Computed values

We ran a mean-field microkinetic model on r²SCAN+rVV10//rev-vdW-DF2 (worse than guessing on published processes) on thermal ALD of Mo on Mo(111) from MoF6, then HCOOH (doses: 10 Pa for 2 s then 100 Pa for 10 s, with 5 s purges) (remark: this model missed its lab check; saturation is unsure, as dense layers rebuild the surface; etching; that may be false, as this functional puts deposition too far uphill) and found that its net Mo growth per cycle (400 °C) is -6.7 atoms/nm².